Calculated properties

According to PBE, Cs3Tl3Cr2Se6 [P-62m] has a density of 4.85 g/cm³, an energy above competing phases of 15 meV/atom and a cohesive energy of 2.99 eV/atom. According to r2SCAN, cubic Li3VS4 [P-43m] has a density of 1.59 g/cm³, an energy above competing phases of -6 meV/atom and a cohesive energy of 3.91 eV/atom. At the r2SCAN level, orthorhombic ThNi [Pnma] shows a density of 11.33 g/cm³, a cohesive energy of 5.69 eV/atom and a states at Fermi level of 0.784 per eV per atom. At the r2SCAN+U level, rhombohedral Mg2FeWO6 [R32] shows a density of 5.90 g/cm³ and an energy above competing phases of 111 meV/atom. According to r2SCAN+U, tetragonal nickel niobate (NiNb2O6) [P4_2/mnm] has a density of 5.55 g/cm³ and an energy above competing phases of 30 meV/atom. As measured, TlCl3 (C2/m) has a density of 4.7 g/cm³ (298 K) and a cohesive energy of 2.23 eV per atom (heats of formation). At the r2SCAN+rVV10 level, hexagonal thallium(III) chloride (TlCl3) [P6_3/m] shows a density of 4.61 g/cm³, an energy above competing phases of 90 meV/atom and a cohesive energy of 2.42 eV/atom. At the r2SCAN level, tetragonal YRu2Ga2 [I4/mmm] shows a density of 7.98 g/cm³, a cohesive energy of 4.93 eV/atom and a states at Fermi level of 0.528 per eV per atom. According to r2SCAN, Li2MnS2 [I212121] has a density of 2.43 g/cm³ and a cohesive energy of 3.78 eV/atom. According to r2SCAN, orthorhombic Sr3In11 [Immm] has a density of 6.36 g/cm³, an energy above competing phases of 7 meV/atom, a cohesive energy of 2.69 eV/atom and a states at Fermi level of 0.38 per eV per atom. Experiment gives KMgF3 (Pm-3m) a density of 3.15 g/cm³ (perovskite). According to PBE, parascandolaite (potassium magnesium fluoride) has a density of 3.00 g/cm³ and a cohesive energy of 4.44 eV/atom. At the r2SCAN level, tetragonal RbNa5O3 [P4/nmm] shows a density of 3.03 g/cm³, an energy above competing phases of 4 meV/atom and a cohesive energy of 2.93 eV/atom. At the r2SCAN level, trigonal LaMnOsO6 [P312] shows a density of 6.84 g/cm³, an energy above competing phases of -25 meV/atom and a cohesive energy of 5.82 eV/atom. According to r2SCAN, monoclinic CsCuF3 [C2/c] has a density of 4.64 g/cm³, an energy above competing phases of 17 meV/atom and a cohesive energy of 3.78 eV/atom. According to r2SCAN+rVV10, orthorhombic NiBi2 [Pbcm] has a density of 11.00 g/cm³, an energy above competing phases of 46 meV/atom, a cohesive energy of 3.29 eV/atom and a states at Fermi level of 0.47 per eV per atom. At the r2SCAN+rVV10 level, monoclinic Bi7O6S2F5 [Cm] shows a density of 8.75 g/cm³ and a cohesive energy of 3.97 eV/atom. At the r2SCAN level, orthorhombic CaBeO2 [Pna2_1] shows a density of 3.10 g/cm³, an energy above competing phases of 172 meV/atom and a cohesive energy of 5.82 eV/atom. According to PBE, orthorhombic La2CuSbS5 [Ima2] has a density of 5.30 g/cm³, an energy above competing phases of 13 meV/atom and a cohesive energy of 4.66 eV/atom. According to r2SCAN, cubic cesium fluorosilicate (Cs2SiF6) [Fm-3m] has a density of 3.86 g/cm³, an energy above competing phases of -89 meV/atom and a cohesive energy of 4.69 eV/atom. At the r2SCAN+rVV10 level, trigonal WB2PS3 [P-3m1] shows a density of 5.21 g/cm³, an energy above competing phases of 143 meV/atom and a cohesive energy of 5.36 eV/atom. At the r2SCAN level, tetragonal Hg2SiTe4 [I-4] shows a density of 6.75 g/cm³, an energy above competing phases of -8 meV/atom and a cohesive energy of 2.26 eV/atom. According to r2SCAN, cubic SmRh6InB2 [Fm-3m] has a density of 10.44 g/cm³, an energy above competing phases of 26 meV/atom and a states at Fermi level of 0.66 per eV per atom. According to r2SCAN, hexagonal Co3InPbSn [P6/mmm] has a density of 9.57 g/cm³, an energy above competing phases of 165 meV/atom, a cohesive energy of 3.61 eV/atom and a states at Fermi level of 0.31 per eV per atom. Measurements on KCu3S2 (CsAg3S2 type, C2/m) find a density of 4.46 g/cm³ (X-ray density, X-ray diffraction). At the PBE level, trigonal KCu3S2 [P-3m1] (non-spin-polarized) shows a density of 3.30 g/cm³ and a cohesive energy of 3.45 eV/atom. According to r2SCAN, hexagonal ZrTaN2 [P6_3/mmc] has a density of 11.09 g/cm³, an energy above competing phases of 138 meV/atom, a cohesive energy of 7.32 eV/atom and a states at Fermi level of 0.45 per eV per atom.